1. CaV2O6 [C2/m], vanadium-on-calcium antisite, in the growth that favours it most: r2SCAN with HSE06 band edges E_f(q = 0, EF = E_VBM) 0.88 eV
2. Pt2Cu5Al [Pbam]: DFT (r2SCAN) Vzz(Pt) -7.68 ×10²¹ V/m², ηQ(Pt) 0.33